DFT results

Within DFT-r2SCAN, rhombohedral Mg2Ge3S3Se2 (R-3m) is found to have an orientationally averaged effective hole mass (harmonic average) of 0.312 m₀.

Within DFT-PBEsol, orthorhombic V5Si (Cmmm) (P = 1.5 GPa) is found to have a lowest zone-center optical phonon frequency (negative if imaginary) of 138.3 cm^-1.

tetragonal Cu2SiO4 (I-42d) was studied in rMS-RPBEl, where its calculated bandgap equals 0.00 eV.

Within r2SCAN+rVV10, orthorhombic BaSrAg4 (Immm) (in the BaSrCu4 lattice) is found to have an electronic density of states near the Fermi level (within about 0.2 eV) of 0.418 states/eV per atom.

Within DFT-r2SCAN, cubic ScAg5 (F-43m) is found to have an average volume per atom of 18.6 A^3/atom.

Within r2SCAN+D3(BJ)-ATM, rhombohedral Sr2ScTaO6 (R-3) (remark: without LO-TO splitting) is found to have an ω_max(Γ) of 847 cm^-1.

tetragonal CaRhSn (P4/nmm) was studied in HSE12s (remark: without LO-TO splitting), where its ω_max(Γ) equals 211 cm^-1.

trigonal InAl2AsP2 (P3m1) was studied in DFT-HSE06, where its formation energy equals -0.56 eV atom⁻¹.

Within HSE06+BSE, KLa2NbO6 (C2/m) (remark: doubtful) is found to have a binding energy of the lowest Q = 0 exciton of 0.868 eV, an energy of the first bright exciton of 4.477 eV and a n_BSE(589 nm) of 2.076.

tetragonal YGa2AlN4 (I-4) was studied in DFT-HSE06, where its calculated minimum direct band gap equals 3.741 eV and its orientationally averaged effective hole mass (harmonic average) equals 1.649 m₀.

Within PBEsol+D3(BJ), tetragonal Ag5BrI4 (I4/mmm) is found to have an orientationally averaged effective hole mass (harmonic average) of 0.449 m₀.

InMoO4F (C2/m) was studied in vdW-DF3-opt2, where its calculated bandgap equals 3.75 eV.

Sc2In2GaN5 (R-3m) was studied in DFT-PBEsol, where its formation energy equals -0.75 eV atom⁻¹.

monoclinic LaGa3O6 (Pc) was studied in DSH, where its calculated bandgap equals 4.96 eV.

hexagonal Sc2AuZnSi2 (P-6m2) was studied in SevenNet-0 (machine-learned potential), where its lowest zone-center optical phonon frequency (negative if imaginary) equals -84.85 cm^-1.

tetragonal SrMo2Si2C (P4/mmm) was studied in DFT-r2SCAN, where its a-axis length equals 4.212 Å, its lattice parameter c equals 5.594 Å, its ρ equals 5.816 g cm⁻³, its average nearest-neighbor distance ⟨d_NN⟩ equals 2.360 Å, its minimum first-shell distance around Si equals 2.522 Å and its distance from silicon to the furthest atom in its first coordination sphere equals 2.607 Å.

GeSO (Cm) was studied in rVV10, where its average volume per atom equals 16.1 A^3/atom.

When unstrained Fe2C (ε) is measured, the saturation moment per atom is 1.15 μB. Within r2SCAN+rVV10, tetragonal diiron carbide (I4/mcm) (in the Fe2B lattice) is found to have a net spin moment of 1.69 μ_B/atom.

Within DFT-PBEsol, orthorhombic NbW (Cmmm) is found to have a compression modulus of 254 GPa.

In2AlGaAs2Sb2 (Pm) (+1.5% biaxial strain in the (001) plane) was studied in DFT-PBEsol, where its calculated bandgap equals 0.00 eV.

Within r2SCAN+rVV10, monoclinic W4SeTe7 (Cm) (+1.6% strain applied along the [001] axis) is found to have a distance from tellurium to the furthest atom in its first coordination sphere of 2.751 Å and an average lateral strain of -0.302 %.

Within DFT-r2SCAN, CaAg2SiSe2S2 (C2) is found to have an electron band mass of 0.25 m₀.

hexagonal Hf3ZnAl3Si2 (P-62m) was studied in DFT-PBEsol, where its intrinsic resistivity at 300 K equals 75.0 micro-ohm cm.

Within PET-OMat-S (machine-learned potential), tetragonal WGeSi (P4/mmm) is found to have a compression modulus of 190 GPa.